## CdAlAsSe (space group Pmn21)
the study of doping limits (r2SCAN, against HSE06's band edges) results
p-type dopability limit above the valence band edge: 0.52 eV
n-type pinning energy below the CBM: -0.14 eV